Calculated properties

Crystal, System, Method, Remark, Result
Pt diffusion in bulk hcp Ru, -, RPBE, the same calculation in r2SCAN missed its lab check, "E_a (diffusion, incl. any defect formation) 4.68 eV"
La diffusion along the coincidence interface of Rh(111) with Al-terminated α-Al2O3(0001), "3:1 surface unit cells, twist angle 30°, in-plane strain in Al2O3 of -2.2% and -2.2%", RPBE, the same calculation in r2SCAN missed its lab check; an idealized interface; the cell's two interfaces act on each other across the thin layer, "Q = E_f + E_m along [-101] (E_f = 0 if no defect must form) 2.41 eV; Q = E_f + E_m along [1-21] (E_f = 0 if no defect must form) 2.41 eV; minimum activation energy over directions, referenced to bulk diffusion -0.12 eV; segregation-corrected activation energy difference, Q_gb + E_seg − Q_bulk (easiest direction) -3.23 eV"
C diffusion along the Σ27 (115)[1-10] symmetric tilt grain boundary in fcc Cu, -, RPBE, the same calculation in r2SCAN missed its lab check, "Q = E_f + E_m along [1-10] (E_f = 0 if no defect must form) 0.34 eV; Q = E_f + E_m along [55-2] (E_f = 0 if no defect must form) 1.33 eV; minimum activation energy over directions, referenced to bulk diffusion -0.72 eV; segregation-corrected activation energy difference, Q_gb + E_seg − Q_bulk (easiest direction) -1.12 eV"
S diffusion along the Si-terminated 3C-SiC(111)/Ir(111) coincidence interface, "4:3 surface unit cells, twist angle 30°, in-plane strain in SiC of 1.9% and 1.9%", DFT (PBEsol), the same calculation in r2SCAN missed its lab check; an idealized interface, "Q = E_f + E_m along [-101] (E_f = 0 if no defect must form) 3.08 eV; Q = E_f + E_m along [1-21] (E_f = 0 if no defect must form) 3.08 eV; minimum activation energy over directions, referenced to bulk diffusion 0.06 eV; segregation-corrected activation energy difference, Q_gb + E_seg − Q_bulk (easiest direction) -0.96 eV"